Compound	Case	Theory	Remark	Result
InAlP2, P-4m2 phase, with 6.25% of P replaced by O (1.4 × 10^21 cm^-3)	ordered alloy, periodic array of neutral dopants, at the undoped r2SCAN lattice, no spin-orbit coupling	r²SCAN	not checked against measurements; other states lie between the host-like edges	calculated shift in bandgap energy from the undoped to the doped crystal (host-like band edges) 0.254 eV
Ge(100)-(2×1):H,SH (one of each per dimer, SH at the same end of every dimer in a row)	band of the Ge-S stretch of S bonded to Ge and Mo (one mode per cell) at the reacting site after the step S-H* + MoO2Cl2 → S-MoO2Cl* + HCl, 1.3 nm² cell	PBEsol	not checked against measurements; the product may have lower forms; rough, from few k-points	infrared intensity per cell, sum of the two in-plane polarizations 28 km/mol
Au at the Mo/TiN coincidence phase boundary, (110) plane of Mo against the N-terminated (111) plane of TiN	one solute atom per 0.98 nm², matched at 14:13 surface cells, rotated by 0.8°, TiN strained by 0.2% and -2.7%	PBEsol	the same calculation in r2SCAN missed its lab check; an idealized interface, with no sites tried inside the TiN; the fracture surfaces are metastable	free-surface minus interface segregation energy per solute atom (Rice-Wang, negative = embrittling), with the solute on the Mo fracture surface -1.46 eV
initially bare amorphous HfO2, then modified (added HBr: 10.0 per nm²)	recoil ejection of H3O from the surface, kick along the outward normal to the group H3O as a whole, which has no covalent bonds to the surface and whose O lies 1.36 Å below the highest atom, 1.19 nm² cell at 0 K, one trajectory after a recoil of 6.074 eV	r²SCAN molecular dynamics	a learned potential made the glass	local moment μ(H3O) (within atomic spheres, t = 49.96 fs) 0.00 μB; local moment μ(H3O) (within atomic spheres, t = 58.13 fs) 0.00 μB; local moment μ(H3O) (within atomic spheres, t = 67.2 fs) 0.00 μB; local moment μ(H3O) (within atomic spheres, t = 76.55 fs) 0.00 μB
bare Cu(111) slab	C atom (bonded to N and 3 C) of intact adsorbed tBuNH2, coverage 1.14 per nm²	r²SCAN ΔSCF on r²SCAN+rVV10 geometries	not checked against measurements; the hole is probably overscreened in this small cell	core-level C 1s binding-energy shift (relative to C bonded to N and 3 C in gaseous tBuNH2, after adding the adsorbate-free surface's work function) -0.10 eV; final-state (screening) part of the C 1s shift (relative to C bonded to N and 3 C in gaseous tBuNH2, after adding the adsorbate-free surface's work function) -1.89 eV
monoclinic (P21/c) ZrO2 with Al on 12.5% of the cation sites and compensating vacancies on 3.12% of the O sites, with the dopants clustered on neighbouring sites	stress-free, Zr28Al4O62 cell	PBEsol	not checked against measurements	energy relative to the polar orthorhombic Pca2_1 phase -39.4 meV per formula unit
the product complex of the gas-phase abstraction Ni(tmeda)Cl2 + O → Ni(CH3N(CH2)CH2CH2N(CH3)CH3)Cl2 + OH	triplet; tmeda: tetramethylethylenediamine	ωB97X-D3(BJ)	spin-contaminated	entropy relative to the separated reactants at 298 K and 1 bar -122.8 J/(mol K); additional inter-reactant Ni–O bond distance 2.00 angstrom; bond order (Mayer) of the additional Ni···O bonding interaction between the reactants 0.46; additional inter-reactant Cl–O bond distance 2.41 angstrom; bond order (Mayer) of the additional Cl···O bonding interaction between the reactants 0.35; Hirshfeld charge of the first reactant fragment 0.20 e
Al-doped tetragonal (P42/nmc) Hf0.75Zr0.25O2 with Al on 6.25% of cation sites and compensating vacancies on 1.56% of O sites	stress-free, one quasi-random Hf23Zr7Al2O63 cell	r²SCAN+rVV10	the tetragonal cell is distorted, and is tetragonal only on average	effective coordination of O atoms 3.1; mean bond distance of O to its bonded neighbours 2.104 angstrom